Simulation summary

r2SCAN run on AuIn₂Pd (P3̄m1), +3% equibiaxial strain in (0001) finished: electronic DOS in a window of about ±0.2 eV centered on the Fermi energy = 0.397 states/eV per atom, Fermi-surface average of vF = 9.779 10⁵ m/s, elastic strain energy = 16.07 meV/atom, average in-plane stress (σxx + σyy)/2 (tensile > 0) = 3.957 GPa
HISS+SOC run on Al₃Co₂Rh (Cmmm) finished: electronic DOS in a window of about ±0.2 eV centered on the Fermi energy = 0.179 states/eV per atom
r2SCAN run on HfSiW (Fmmm) finished: electronic DOS in a window of about ±0.2 eV centered on the Fermi energy = 0.593 states/eV per atom, unscreened plasma energy averaged over polarisation directions = 3.911 eV, direction-averaged ρλ = 14.28 10⁻¹⁶ Ω m²
PBEsol run on AuBa₂In₃ (Cm), ε_biax = +3% in the (001) plane, all other strains zero finished: electronic DOS in a window of about ±0.2 eV centered on the Fermi energy = 0.728 states/eV per atom, elastic strain energy = 14.46 meV/atom, average in-plane stress (σxx + σyy)/2 (tensile > 0) = 2.445 GPa
PBEsol run on Al₃CoPt₂ (P4/mmm), +1.5% [110] uniaxial strain finished: electronic DOS in a window of about ±0.2 eV centered on the Fermi energy = 0.593 states/eV per atom, elastic strain energy = 1.895 meV/atom, longitudinal stress in uniaxial tension (+) or compression (−) = 2.214 GPa
rMS-RPBEl run on CN₃Ta₂W₂ (Pm) finished: electronic DOS in a window of about ±0.2 eV centered on the Fermi energy = 0.247 states/eV per atom
rev-vdW-DF2 run on Ag₆Ga (C2/m) finished: electronic DOS in a window of about ±0.2 eV centered on the Fermi energy = 0.283 states/eV per atom
PBEsol run on Co₄FeTi₃ (Im3̄m) finished: electronic DOS in a window of about ±0.2 eV centered on the Fermi energy = 1.516 states/eV per atom, spin polarization ratio near the Fermi energy = -40.85 %, maximum local spin moment = 2.471 Bohr magnetons
MS1 run on CO₂Zr₆ (P3̄1m) finished: electronic DOS in a window of about ±0.2 eV centered on the Fermi energy = 0.830 states/eV per atom
MS2 run on NiAg2Sn2 (P-6m2), on the lattice of NiCu2Sn2 finished: electronic DOS in a window of about ±0.2 eV centered on the Fermi energy = 0.226 states/eV per atom
AM05 run on YZn₄Zr (F4̄3m) finished: electronic DOS in a window of about ±0.2 eV centered on the Fermi energy = 1.158 states/eV per atom
HSE06 run on GeSiC (Cm) finished: electronic DOS in a window of about ±0.2 eV centered on the Fermi energy = 0.056 states/eV per atom
HSE06 run on TiMoSi2 (Pmm2) finished: electronic DOS in a window of about ±0.2 eV centered on the Fermi energy = 0.330 states/eV per atom, Fermi-surface average of vF = 6.909 10⁵ m/s
MS0 run on CuNiRuTa (Pmmm), -2.4% equibiaxial strain in (001) finished: electronic DOS in a window of about ±0.2 eV centered on the Fermi energy = 0.183 states/eV per atom, Fermi-surface average of vF = 4.324 10⁵ m/s, elastic strain energy = 23.59 meV/atom, average in-plane stress (σxx + σyy)/2 (tensile > 0) = -12.51 GPa
LDA run on HgSnAsSb (R3m) finished: electronic DOS in a window of about ±0.2 eV centered on the Fermi energy = 0.102 states/eV per atom
SCAN run on Al₂Ru₃Sn (P3̄m1) finished: electronic DOS in a window of about ±0.2 eV centered on the Fermi energy = 0.590 states/eV per atom
r2SCAN run on InY₂Zn (Fm3̄m), +0.5% equibiaxial strain in (110) finished: electronic DOS in a window of about ±0.2 eV centered on the Fermi energy = 0.639 states/eV per atom, Fermi-surface average of vF = 3.809 10⁵ m/s, elastic strain energy = 0.529 meV/atom, average in-plane stress (σxx + σyy)/2 (tensile > 0) = 0.685 GPa
HISS run on La2Ni2Al (Immm) finished: electronic DOS in a window of about ±0.2 eV centered on the Fermi energy = 0.507 states/eV per atom
r2SCAN run on GaHfMgZn (Pmmm), fixed MgTiZnGa cell finished: electronic DOS in a window of about ±0.2 eV centered on the Fermi energy = 0.291 states/eV per atom, Fermi-surface average of vF = 6.747 10⁵ m/s
vdW-DF-C09 run on Al₂Ir₃Sc (P4/mmm) finished: electronic DOS in a window of about ±0.2 eV centered on the Fermi energy = 0.267 states/eV per atom
PBEsol run on quaternary Heusler MnCoNiSn (F-43m), -0.5% biaxial strain in the (001) plane finished: electronic DOS in a window of about ±0.2 eV centered on the Fermi energy = 0.867 states/eV per atom, Fermi-surface average of vF = 3.229 10⁵ m/s, spin polarization ratio near the Fermi energy = -44.96 %, maximum local spin moment = 3.387 Bohr magnetons, elastic strain energy = -0.242 meV/atom, average in-plane stress (σxx + σyy)/2 (tensile > 0) = 0.405 GPa
r2SCAN run on InSi (Cmcm) finished: electronic DOS in a window of about ±0.2 eV centered on the Fermi energy = 0.410 states/eV per atom
optPBE-vdW run on HfMo (Cmme), fixed TiMo cell finished: electronic DOS in a window of about ±0.2 eV centered on the Fermi energy = 1.045 states/eV per atom, Fermi-surface average of vF = 4.237 10⁵ m/s
rev-vdW-DF2 run on GeHfS₂ (R3̄m), fixed HfSnS₂ cell finished: electronic DOS in a window of about ±0.2 eV centered on the Fermi energy = 0.466 states/eV per atom, Fermi-surface average of vF = 6.180 10⁵ m/s
PBEsol run on Ag₂BaGaGe (I4mm) finished: electronic DOS in a window of about ±0.2 eV centered on the Fermi energy = 0.412 states/eV per atom, VRH shear modulus G = 29.60 GPa, VRH Young's modulus = 77.07 GPa, C11 = 117.5 GPa, C12 = 20.27 GPa, C13 = 53.50 GPa
MS1 run on GaTaTiZn (I4̄m2), fixed ZrTiZnGa cell finished: electronic DOS in a window of about ±0.2 eV centered on the Fermi energy = 0.618 states/eV per atom, Fermi-surface average of vF = 4.168 10⁵ m/s
HSE06 run on C₂N₃Nb₄V (P6̄m2) finished: electronic DOS in a window of about ±0.2 eV centered on the Fermi energy = 0.362 states/eV per atom
WC run on Cu₂GeLa₂Sn (P3m1), fixed Y₂Cu₂GeSn cell finished: electronic DOS in a window of about ±0.2 eV centered on the Fermi energy = 0.181 states/eV per atom
r2SCAN+rVV10 run on VNi2Ag (P4/mmm) finished: electronic DOS in a window of about ±0.2 eV centered on the Fermi energy = 0.930 states/eV per atom
LDA run on RhW₄ (I4/m) finished: electronic DOS in a window of about ±0.2 eV centered on the Fermi energy = 1.042 states/eV per atom
rMS-RPBEl run on LaNiGa3 (I-4m2) finished: electronic DOS in a window of about ±0.2 eV centered on the Fermi energy = 0.493 states/eV per atom
LDA run on Ir₃Si (I4/mcm) finished: electronic DOS in a window of about ±0.2 eV centered on the Fermi energy = 0.549 states/eV per atom